{"compound": "K2CdSiS4", "space_group": "No. 121", "method": "PBEsol", "calculated smallest direct gap [eV]": 3.071}